First-principles data

B6MgTa2 [R-3m, #166] was studied in r2SCAN, where its r2SCAN square-wire resistivity ρ (w = 8 nm, T = 300 K) equals 39.5 μΩ cm.
Within HSE06, Ga2PTe [P-3m1, #164] is found to have a computed band-gap energy of 1.32 eV.
In the lab, Si2V (hexagonal, P6222) shows a density of 4.5 g/cm³. Within PBEsol, Si2V [Fddd, #70] is found to have a volumetric mass density of 4.76 g cm⁻³, a decomposition energy (negative if stable) of 25 meV per atom and a N(E_F) of 0.49 per eV per atom.
In experiments on BeCl2 (phase not stated), the cohesive energy is 245.4 kcal/mol (298 K). In experiments on BeCl2 (α' (metastable, orthorhombic body-centred, SiS2 type), Ibam), the density is 1.899 g/cm³. Within r2SCAN+rVV10, BeCl2 [I-42d] is found to have a volumetric mass density of 2.21 g cm⁻³, a decomposition energy (negative if stable) of 6 meV per atom and an atomisation energy per atom of 3.87 eV per atom.
AcAs [Fm-3m, #225] was studied in HSEsol, where its net spin moment equals 0.00 Bohr magnetons per atom.
Within a learned potential, at 300 K with vibrations, on a structure that the potential relaxed and DFT didn't, Al38MgSb40Si [P-42m, #111] is found to have a MLIP atomic volume at room temperature with phonon contributions of 29.02 Å^3/atom.
Within linear response in r2SCAN, C2Mo3 [R-3c, #167] is found to have an EPC constant λ of 1.76.
Be5O6Zn [P31m, #157] (temperature: 300) was studied in r2SCAN, where its r2SCAN-BTE phonon thermal conductivity at room temperature, maximised over all directions equals 47.24 W m-1 K-1, its isotropic average of the lattice thermal conductivity tensor at room temperature without isotopic disorder (phonon Boltzmann equation, r2SCAN meta-GGA) equals 45.98 W m-1 K-1, its fractional four-phonon contribution to the inverse lifetime of heat-carrying phonons at room temperature from Boltzmann transport theory at the r2SCAN level equals 3.8 %, its Λ_50 at room temperature (phonon BTE, r2SCAN) equals 129.1 nm, its κ_lat along the a axis at room temperature from the phonon Boltzmann equation in r2SCAN equals 42.89 W m-1 K-1 and its lattice thermal conductivity along the b axis at room temperature (BTE, r2SCAN) equals 42.89 W m-1 K-1.
Within r2SCAN+rVV10, CeCl2O(0001) surface [P63/mmc, #194] is found to have an ionization potential of 8.17 eV.
Li2Zr3N4 [R-3m] was studied in r2SCAN, where its ΔE_f equals -1.58 eV per atom.
Within r2SCAN+rVV10, Ge3S11W4 [P-3, #147] is found to have a volumetric mass density of 6.10 g cm⁻³, a decomposition energy (negative if stable) of 20 meV per atom and an atomisation energy per atom of 5.11 eV per atom.
Within r2SCAN, As4Mn8RbTe2 [I4/mmm, #139] is found to have a shear modulus G of 14 GPa and a Young modulus of 36 GPa.
Within r2SCAN with independent particles and HSE06's gap, where absorption reaches 1 per μm, TaBO4 [I41/a] (gap: HSE06, wavelength: 400, thickness: 500) (remark: by direct transitions alone, 0.17 eV above the indirect gap) is found to have a photon energy at α = 1 × 10⁴ cm⁻¹ of 4.92 eV.
Within r2SCAN, F12Ga4H4N [I-43m, #217] is found to have a volumetric mass density of 3.67 g cm⁻³, a decomposition energy (negative if stable) of 136 meV per atom, an atomisation energy per atom of 3.89 eV per atom and a N(E_F) of 0.05 per eV per atom.
MgO6Pa2 [P-3m1, #164] was studied in HSE06, where its computed band-gap energy equals 4.69 eV.
Se2SiY3 [I4/mmm, #139] was studied in PBEsol, where its bulk modulus B_0 equals 80 GPa.